First-principles data

Crystal  Space group  Functional  Remark  Mixing energy relative to Co and Cu in the Fm-3m structure [meV per atom]
CoCu  P4/mmm, No. 123  GGA-PBE  doubtful: the cell and its end members may not have kept one structure  167.5